formula; system; functional; length of the newly formed Si–F bond in the product [Å]
(111)-oriented Si with 100% of its top-layer atoms carrying one CH3 apiece; etch step (*Si)3Si(CH3) + HF(g) + HF(g) → (*Si)3SiF + CH4(g) + HF(g) (HF replacing CH3, with a second HF as the proton's relay), 1.15 nm² cell; r²SCAN+rVV10; 1.64